Computed values

Si_Mo at the (211) twin boundary in C11b MoSi2, substituting for Mo 1.1 Å from the boundary plane, one antisite atom per 0.85 nm² by r2SCAN meta-GGA (remark: not checked against measurements; the antisite atom relaxes over 1 Å off that site) → segregation energy E_seg (zero: solute substituting in bulk MoSi2, negative: bound) -2.65 eV